Relaxed structures from a DFT study of a vacancy of O next to interstitial H in GeO2 (P42/mnm)

They can include metastable forms, forms that only their symmetry keeps from distorting, and reference structures, such as a clean host or a free molecule. Many lattices were held, and may come from another functional. Learned potentials proposed many of the starting structures, and made any amorphous part.

A supercell with the defect (28 Ge, 1 H and 55 O atoms, charge +1), relaxed in r2SCAN:
84
Lattice="-4.4116 0 8.6103 -8.8233 -4.4116 0 4.4116 -8.8233 -2.8701" pbc="T T T"
Ge 4.366 -8.773 -2.845
O -5.274 -12.362 -1.42
Ge -2.196 -11.046 -1.434
O -3.545 -9.718 -1.439
O 0.864 -9.679 -1.44
O -0.849 -7.969 -1.438
Ge -2.206 -6.63 -1.437
Ge 2.195 -6.608 -1.433
O 0.854 -5.26 -1.434
O -5.76 -10.171 0.002
O -1.346 -10.174 0.001
Ge -4.373 -8.868 0.017
Ge 0.003 -8.825 -0.008
O -3.058 -7.49 -0.003
O 1.349 -7.473 0.003
O -7.494 -7.435 -0.036
O -1.364 -5.759 -0.003
O -5.808 -5.735 -0.038
Ge -4.402 -4.399 -0.007
Ge -0.018 -4.419 -0.003
O -3.049 -3.054 0.005
O -1.323 -1.341 -0.017
O -5.267 -12.379 1.444
Ge -6.62 -11.029 1.432
O -5.266 -7.963 1.416
O -0.863 -7.953 1.425
Ge -6.629 -6.606 1.429
Ge -2.221 -6.609 1.431
O -7.984 -5.262 1.423
O -3.576 -5.274 1.426
O 0.853 -5.263 1.43
O -5.265 -3.558 1.428
O -0.849 -3.541 1.429
Ge -2.201 -2.201 1.442
O -3.543 -9.689 1.455
Ge -0.04 -8.778 2.848
O -7.468 -11.914 2.886
O -5.771 -10.17 2.862
O -1.321 -10.168 2.89
Ge -4.42 -8.812 2.87
O -7.476 -7.472 2.861
O -3.065 -7.468 2.87
O -5.773 -5.752 2.865
O -1.363 -5.748 2.866
Ge -8.823 -4.411 2.883
Ge -4.414 -4.409 2.87
Ge -0.01 -4.402 2.865
O -7.463 -3.074 2.876
O -3.059 -3.063 2.876
O -1.357 -1.341 2.879
Ge -6.603 -11.026 4.3
O -7.969 -9.696 4.286
O -3.56 -9.679 4.302
O -9.677 -7.961 4.321
O -5.269 -7.965 4.303
O -0.86 -7.95 4.304
Ge -6.621 -6.623 4.302
Ge -2.228 -6.592 4.305
O -7.985 -5.283 4.317
O -3.562 -5.253 4.314
O -5.256 -3.546 4.31
Ge -6.6 -2.211 4.307
Ge -2.217 -2.198 4.313
O -3.565 -0.85 4.319
O -7.464 -11.922 5.717
O -5.77 -10.176 5.739
Ge -8.788 -8.863 5.72
Ge -4.41 -8.822 5.738
O -7.467 -7.492 5.738
O -3.059 -7.471 5.739
O -5.772 -5.763 5.739
O -1.35 -5.758 5.74
Ge -8.814 -4.4 5.746
Ge -4.435 -4.415 5.749
O -7.456 -3.06 5.74
O -10.22 -5.737 5.78
O -3.079 -3.027 5.779
O -9.621 -8.02 7.175
Ge -10.89 -6.759 7.176
O -7.979 -5.279 7.175
O -5.279 -3.556 7.178
O -9.658 -3.535 7.173
Ge -6.625 -2.2 7.177
H -3.657 -0.755 7.166

A supercell with the defect (28 Ge, 1 H and 55 O atoms, charge +1), relaxed in HSE06:
84
Lattice="-4.4116 0 8.6103 -8.8233 -4.4116 0 4.4116 -8.8233 -2.8701" pbc="T T T"
Ge 4.361 -8.768 -2.841
O -5.272 -12.361 -1.417
Ge -2.195 -11.045 -1.434
O -3.546 -9.715 -1.439
O 0.86 -9.678 -1.44
O -0.847 -7.971 -1.438
Ge -2.206 -6.629 -1.438
Ge 2.193 -6.605 -1.432
O 0.849 -5.259 -1.434
O -5.763 -10.172 0.002
O -1.349 -10.176 0.002
Ge -4.37 -8.868 0.02
Ge 0.003 -8.825 -0.008
O -3.056 -7.486 -0.003
O 1.351 -7.47 0.003
O -7.487 -7.434 -0.039
O -1.368 -5.76 -0.004
O -5.808 -5.742 -0.04
Ge -4.402 -4.398 -0.007
Ge -0.02 -4.418 -0.003
O -3.046 -3.051 0.005
O -1.327 -1.34 -0.016
O -5.264 -12.381 1.445
Ge -6.62 -11.029 1.432
O -5.262 -7.965 1.417
O -0.862 -7.953 1.423
Ge -6.629 -6.605 1.427
Ge -2.223 -6.607 1.431
O -7.988 -5.258 1.422
O -3.579 -5.27 1.426
O 0.848 -5.261 1.43
O -5.262 -3.559 1.428
O -0.847 -3.542 1.429
Ge -2.201 -2.2 1.443
O -3.546 -9.688 1.455
Ge -0.046 -8.773 2.845
O -7.468 -11.913 2.884
O -5.775 -10.174 2.863
O -1.325 -10.168 2.89
Ge -4.421 -8.811 2.871
O -7.473 -7.468 2.86
O -3.063 -7.465 2.87
O -5.776 -5.753 2.863
O -1.367 -5.75 2.865
Ge -8.822 -4.411 2.884
Ge -4.415 -4.408 2.869
Ge -0.01 -4.401 2.864
O -7.46 -3.072 2.876
O -3.056 -3.06 2.877
O -1.36 -1.343 2.88
Ge -6.604 -11.029 4.3
O -7.97 -9.694 4.285
O -3.564 -9.676 4.303
O -9.672 -7.963 4.32
O -5.267 -7.966 4.303
O -0.859 -7.951 4.304
Ge -6.622 -6.621 4.301
Ge -2.23 -6.591 4.305
O -7.986 -5.279 4.316
O -3.567 -5.252 4.313
O -5.253 -3.547 4.311
Ge -6.6 -2.211 4.307
Ge -2.218 -2.196 4.315
O -3.57 -0.847 4.32
O -7.464 -11.92 5.718
O -5.773 -10.18 5.738
Ge -8.784 -8.865 5.718
Ge -4.411 -8.822 5.737
O -7.464 -7.489 5.737
O -3.057 -7.468 5.74
O -5.775 -5.764 5.738
O -1.353 -5.76 5.74
Ge -8.813 -4.4 5.745
Ge -4.434 -4.415 5.749
O -7.453 -3.056 5.741
O -10.219 -5.744 5.781
O -3.071 -3.028 5.78
O -9.613 -8.025 7.175
Ge -10.878 -6.769 7.176
O -7.981 -5.276 7.174
O -5.275 -3.557 7.178
O -9.657 -3.54 7.173
Ge -6.624 -2.199 7.177
H -3.663 -0.75 7.166

A supercell with the defect (28 Ge, 1 H and 55 O atoms, charge +1), relaxed in PBEsol:
84
Lattice="-4.4116 0 8.6103 -8.8233 -4.4116 0 4.4116 -8.8233 -2.8701" pbc="T T T"
Ge 4.37 -8.776 -2.845
O -5.267 -12.357 -1.42
Ge -2.196 -11.045 -1.434
O -3.552 -9.72 -1.439
O 0.86 -9.683 -1.441
O -0.844 -7.963 -1.438
Ge -2.206 -6.628 -1.438
Ge 2.196 -6.607 -1.434
O 0.85 -5.263 -1.435
O -5.765 -10.166 0.002
O -1.352 -10.168 0
Ge -4.374 -8.865 0.017
Ge 0.002 -8.824 -0.008
O -3.053 -7.493 -0.003
O 1.354 -7.476 0.002
O -7.498 -7.433 -0.036
O -1.369 -5.755 -0.003
O -5.817 -5.725 -0.037
Ge -4.402 -4.399 -0.007
Ge -0.019 -4.419 -0.003
O -3.044 -3.059 0.006
O -1.325 -1.34 -0.018
O -5.262 -12.374 1.444
Ge -6.619 -11.029 1.432
O -5.262 -7.957 1.415
O -0.857 -7.949 1.425
Ge -6.628 -6.606 1.429
Ge -2.221 -6.61 1.431
O -7.988 -5.266 1.425
O -3.583 -5.281 1.426
O 0.85 -5.266 1.43
O -5.259 -3.552 1.429
O -0.845 -3.538 1.43
Ge -2.2 -2.2 1.442
O -3.548 -9.692 1.456
Ge -0.038 -8.781 2.848
O -7.462 -11.92 2.886
O -5.777 -10.165 2.862
O -1.324 -10.166 2.891
Ge -4.421 -8.811 2.871
O -7.471 -7.475 2.862
O -3.059 -7.474 2.871
O -5.778 -5.747 2.866
O -1.366 -5.746 2.866
Ge -8.823 -4.41 2.883
Ge -4.414 -4.408 2.869
Ge -0.01 -4.401 2.865
O -7.458 -3.077 2.876
O -3.053 -3.067 2.875
O -1.362 -1.337 2.879
Ge -6.603 -11.025 4.301
O -7.974 -9.699 4.286
O -3.566 -9.684 4.302
O -9.673 -7.955 4.322
O -5.265 -7.96 4.303
O -0.852 -7.949 4.304
Ge -6.622 -6.621 4.302
Ge -2.227 -6.593 4.305
O -7.993 -5.288 4.317
O -3.566 -5.257 4.313
O -5.25 -3.541 4.309
Ge -6.6 -2.21 4.306
Ge -2.217 -2.197 4.313
O -3.57 -0.854 4.317
O -7.457 -11.927 5.717
O -5.776 -10.17 5.74
Ge -8.789 -8.86 5.721
Ge -4.41 -8.822 5.737
O -7.463 -7.494 5.738
O -3.053 -7.476 5.738
O -5.777 -5.757 5.738
O -1.354 -5.754 5.74
Ge -8.814 -4.4 5.745
Ge -4.434 -4.415 5.748
O -7.451 -3.064 5.739
O -10.229 -5.726 5.779
O -3.08 -3.027 5.777
O -9.619 -8.011 7.176
Ge -10.897 -6.75 7.176
O -7.985 -5.284 7.175
O -5.276 -3.554 7.178
O -9.651 -3.528 7.174
Ge -6.626 -2.202 7.177
H -3.644 -0.773 7.168

A supercell with the defect (28 Ge, 1 H and 55 O atoms, charge +1), relaxed in RPBE:
84
Lattice="-4.4116 0 8.6103 -8.8233 -4.4116 0 4.4116 -8.8233 -2.8701" pbc="T T T"
Ge 4.378 -8.784 -2.851
O -5.265 -12.355 -1.425
Ge -2.197 -11.046 -1.434
O -3.555 -9.724 -1.44
O 0.862 -9.687 -1.441
O -0.843 -7.958 -1.438
Ge -2.207 -6.629 -1.438
Ge 2.198 -6.609 -1.434
O 0.853 -5.266 -1.435
O -5.765 -10.161 0.002
O -1.352 -10.163 0
Ge -4.377 -8.863 0.016
Ge 0.002 -8.823 -0.007
O -3.052 -7.499 -0.003
O 1.354 -7.481 0.002
O -7.507 -7.429 -0.036
O -1.367 -5.753 -0.002
O -5.826 -5.712 -0.038
Ge -4.403 -4.399 -0.006
Ge -0.018 -4.42 -0.003
O -3.044 -3.064 0.006
O -1.319 -1.341 -0.02
O -5.261 -12.367 1.442
Ge -6.619 -11.03 1.432
O -5.264 -7.95 1.414
O -0.855 -7.947 1.429
Ge -6.628 -6.606 1.429
Ge -2.218 -6.613 1.432
O -7.987 -5.271 1.425
O -3.584 -5.289 1.426
O 0.851 -5.27 1.431
O -5.257 -3.547 1.429
O -0.846 -3.536 1.431
Ge -2.198 -2.2 1.442
O -3.547 -9.695 1.456
O -7.458 -11.929 2.888
O -5.777 -10.159 2.862
O -1.317 -10.167 2.894
Ge -4.421 -8.811 2.87
Ge -0.03 -8.788 2.854
O -7.472 -7.48 2.862
O -3.058 -7.479 2.872
O -5.778 -5.743 2.866
O -1.365 -5.743 2.867
Ge -8.823 -4.409 2.881
Ge -4.413 -4.409 2.869
Ge -0.01 -4.402 2.867
O -7.459 -3.081 2.876
O -3.053 -3.072 2.875
O -1.361 -1.332 2.879
Ge -6.602 -11.024 4.301
O -7.975 -9.704 4.287
O -3.564 -9.689 4.302
O -5.264 -7.956 4.304
O -9.675 -7.949 4.324
O -0.848 -7.949 4.304
Ge -6.623 -6.621 4.302
Ge -2.225 -6.595 4.305
O -7.995 -5.294 4.316
O -3.564 -5.26 4.314
O -5.252 -3.538 4.308
Ge -6.599 -2.209 4.306
Ge -2.217 -2.197 4.313
O -3.569 -0.859 4.316
O -7.452 -11.937 5.715
O -5.777 -10.164 5.741
Ge -8.792 -8.857 5.723
Ge -4.409 -8.823 5.737
O -7.464 -7.499 5.738
O -3.052 -7.481 5.738
O -5.777 -5.754 5.738
O -1.354 -5.75 5.739
Ge -8.815 -4.399 5.745
Ge -4.434 -4.415 5.748
O -7.45 -3.069 5.738
O -10.238 -5.713 5.78
O -3.09 -3.022 5.778
O -9.626 -8 7.176
Ge -10.91 -6.736 7.176
O -7.988 -5.291 7.175
O -5.279 -3.554 7.178
O -9.646 -3.52 7.173
Ge -6.625 -2.204 7.177
H -3.64 -0.779 7.168
